DFT results

Lu4Si3GeO14 (No. 166) by mBJ → hole effective mass mh* harmonically averaged over directions 1.789 m0
Au5NiP (P4/mmm) by r2SCAN meta-GGA → atomic volume 17.0 Å^3/atom